Calculated properties

Hf2TaS3Se3, sheet by vdW-DF-C09 → density of states N(E) averaged over approximately EF ± 0.4 eV 0.374 states/eV per atom
(010)-oriented Sr2PdAuIn4 surface (Amm2), 11.4 Å film by HSEsol → WF 3.59 eV